DFT results

crystal & system & theory & remark & reverse activation energy relative to the separately adsorbed products [eV] \\
\hline
surface reaction CO$_{2}$_ads → CO_ads + O_ads on Mo(110) with 5.3 × 10¹⁴ cm⁻² of preadsorbed C & cell cross-section 1.12 nm^2 & r2SCAN+rVV10//rev-vdW-DF2 & the same calculation in rev-vdW-DF2 missed its lab check on clean surfaces' barriers; the surface itself rearranges; the layer rearranges into a lower form than its reference; the layer has a lower arrangement that the search missed & 2.00 \\